Computed values

We ran r2SCAN on the (100) surface of Co2Y2Zr in No. 71 (7.5 Å thick) and found that its density of states within about 0.2 eV of the Fermi level is 0.985 states/eV per atom.
When the (010) surface of Pb3Se4Sn in No. 12 (6.4 Å thick) is calculated with LDA, the theoretical band gap is 0.0 eV.
We ran HSE12s on a neutral Ge vacancy in La2AuGe in P21/m (32-atom cell) and found that its density of states within about 0.4 eV of the Fermi level is 0.833 states/eV per atom.
We ran LDA on CuIr2Si3Sr2 in No. 38 and found that its density of states within about 0.2 eV of the Fermi level is 0.469 states/eV per atom.
We ran HSE06 on a neutral vacant S site (Va_{S}) (next to 2 La, 1 Na and 3 Sr) in LaNaS4Sr2 in No. 10 (vs. pure elements, 32 atoms/cell) (remark: doubtful: it includes the strain energy of another functional's geometry) and found that its formation energy is 5.0 eV.
We ran LDA on PtCo5Al6 in Cmmm and found that its density of states within about 0.4 eV of the Fermi level is 0.568 states/eV per atom, its spin polarisation near the Fermi level is 7.27 % and its largest spin moment on one atom is 0.174 μB.
When Ge2NiPtSi2Zr4 in No. 8 is calculated with r2SCAN, the density is 8.032 g/cm³, the mean distance to the nearest neighbour is 2.543 Å, the lattice constant a is 10.19 Å, the lattice constant b is 3.926 Å, the lattice constant c is 9.618 Å and the β of the conventional cell is 118.2 °.
We ran OFR2 on a neutral vacant Mo site (Va_{Mo}) in CaMo2O4 in No. 63 (vs. pure elements, 42 atoms/cell) (remark: doubtful: it includes the strain energy of another functional's geometry) and found that its formation energy is -1.1 eV.
We ran MS1 on the (110) surface of CdZnSSe in Pmn21 (14.0 Å film) and found that its ionization potential is 5.9 eV.
We ran DD-RSH-CAM on a neutral Lu-on-Y antisite defect (Lu_{Y}) in Lu2O7TaY in No. 63 (44-atom host supercell) and found that its theoretical widest gap near the Fermi level is 6.358 eV and its theoretical gap between filled and empty levels is 6.358 eV.
We ran HSE06 on the (100) surface of Cd4HgS4Te in Imm2 (8.5 Å film) and found that its theoretical smallest direct gap is 1.635 eV.
When a (100) film of AgCa2In (parent-cubic {110} orientation, thickness of about 10 Å, with replacement of the outermost calcium by lanthanum) is calculated with PBEsol, the mean distance to the nearest neighbour is 3.141 Å, the height between the outermost atoms is 8.498 Å and the distance from a replaced site to the nearest atom of the rest of the film is 3.213 Å.
We ran HSE06 on the (11-20) surface of Ga2In2PSb3 in No. 156 (4.3 Å thick) and found that its ionization potential is 5.6 eV.
When the (110) surface of AlAu2Ti in No. 225 (11.3 Å thick) is calculated with r2SCAN+SOC, the surface energy is 1.4 J/m².
We ran HSE06 on HfRb4Te4 in No. 121 and found that its theoretical band gap is 3.1 eV.
We ran r2SCAN on Mg3ZnAg2F10 in Cm and found that its mean electron effective mass is 0.55 electron masses.